Calculated properties

At the PBEsol level, Fe3Co5Pt (space group Imm2) shows a D(E) averaged from about 0.4 eV below to about 0.4 eV above EF of 1.213 states/eV per atom, a degree of spin polarisation around EF of -37.87 % and a maximum local spin moment of 2.549 μB.
According to MN15-L, Sc substituting for W in WP2 (space group C2/m) (8.33% Sc) (remark: doubtful: the average over energy may be far from the value at the Fermi level itself, and can even change the other way) has a D(E) averaged from about 0.4 eV below to about 0.4 eV above EF of 0.294 states/eV per atom.
According to LAK, HP3-silicon disulfide has a strong-absorption onset (α = 10 μm⁻¹) of 4.568 eV, a reflectance at 589 nm of 16.28 %, a refractive index at 589 nm of 2.353, an optical constant k at λ = 589 nm of 0.000, a refractive index at 193 nm of 2.920 and an optical constant k at λ = 193 nm of 1.822.
At the r2SCAN level, MgPt2Zn2Ga2 (space group R-3m) shows a formation enthalpy of -0.58 eV/atom.